With r²SCAN, we obtain for Si3H3OBr7·2H2O (P1) a ρ of 2.50 g cm⁻³, an energy relative to competing phases of 158 meV atom⁻¹ and a cohesive energy of 3.31 eV/atom.

Calculations on KBaMg3P3 (P4/nmm, No. 129) with LAK yield a ρ of 2.91 g cm⁻³ and an energy relative to competing phases of 29 meV atom⁻¹.

Calculations on SrThN4 (C2/m, No. 12) with r²SCAN yield a ρ of 7.33 g cm⁻³, an energy relative to competing phases of 163 meV atom⁻¹, a cohesive energy of 5.36 eV/atom and an electronic density of states at the Fermi level N(E_F) of 0.41 per eV per atom.

Calculations on NaF3 (R-3m, No. 166) with GGA-PBE yield a ρ of 2.03 g cm⁻³, an energy relative to competing phases of 14 meV atom⁻¹ and a cohesive energy of 2.54 eV/atom.

Calculations on Ca2CoFeO6 (P2_1/c, No. 14) with r²SCAN+U yield a ρ of 4.55 g cm⁻³, an energy relative to competing phases of 52 meV atom⁻¹ and an electronic density of states at the Fermi level N(E_F) of 0.02 per eV per atom.

Calculations on SrNiSi2 (Cmcm, No. 63) with GGA-PBE yield a ρ of 4.54 g cm⁻³, an energy relative to competing phases of -7 meV atom⁻¹, a cohesive energy of 4.38 eV/atom and an electronic density of states at the Fermi level N(E_F) of 0.49 per eV per atom.

With r²SCAN, we obtain for BiXeBr3 (I4_132, No. 214) a ρ of 4.55 g cm⁻³ and a cohesive energy of 1.93 eV/atom.

Calculations on YNiIn2 (Cmcm, No. 63) with r²SCAN+rVV10 yield a ρ of 7.71 g cm⁻³, an energy relative to competing phases of -41 meV atom⁻¹, a cohesive energy of 4.19 eV/atom and an electronic density of states at the Fermi level N(E_F) of 0.41 per eV per atom.

With r²SCAN+U, we obtain for K2NiIrO6 (C2/m, No. 12) a ρ of 4.82 g cm⁻³ and an energy relative to competing phases of 61 meV atom⁻¹.

Calculations on NbMoC2 (R-3m) with r²SCAN yield a ρ of 8.19 g cm⁻³, an energy relative to competing phases of 158 meV atom⁻¹, a cohesive energy of 7.07 eV/atom and an electronic density of states at the Fermi level N(E_F) of 0.47 per eV per atom.

With r²SCAN, we obtain for ZrTiZn2 (Fm-3m) a ρ of 6.66 g cm⁻³, a cohesive energy of 3.59 eV/atom and an electronic density of states at the Fermi level N(E_F) of 0.20 per eV per atom.

Calculations on UIrPN (P4/nmm) with r²SCAN yield a ρ of 12.86 g cm⁻³, an energy relative to competing phases of -85 meV atom⁻¹, a cohesive energy of 6.48 eV/atom and an electronic density of states at the Fermi level N(E_F) of 0.27 per eV per atom.

With r²SCAN, we obtain for TcMnP (Pnma, No. 62) a ρ of 7.31 g cm⁻³, an energy relative to competing phases of -58 meV atom⁻¹, a cohesive energy of 4.87 eV/atom and an electronic density of states at the Fermi level N(E_F) of 0.35 per eV per atom.

Calculations on RaFeO3 (C2/c, No. 15) with r²SCAN+U yield a ρ of 7.32 g cm⁻³.

Calculations on NiPd (R-3m, No. 166) with r²SCAN yield a ρ of 10.48 g cm⁻³, a cohesive energy of 4.30 eV/atom and an electronic density of states at the Fermi level N(E_F) of 0.91 per eV per atom.

Calculations on K4BaAs2 (Pnma) with r²SCAN+rVV10 yield a ρ of 2.87 g cm⁻³ and a cohesive energy of 2.41 eV/atom.